Simulation summary

With MACE-MPA-0 (machine-learned potential), we obtain for Ni3AgSn2Sb in Cm a min. optical phonon freq. at Γ (imag. as negative) of 68.98 1/cm.
Calculations on orthorhombic caesium lead bromide in Pnma, No. 62 with HSE06 yield a calculated E_gap of 3.74 eV.